First-principles data

We ran rev-vdW-DF2 on SiH2Cl2 adsorbed on the Si-terminated NiSi2(111) surface precovered with 15.6 Si atoms/nm² (cell cross-section 1.15 nm^2) and found that its Cl–Si bond length in the adsorbate is 2.06 Å and its max. Si-H bond length (adsorbate) is 1.49 Å.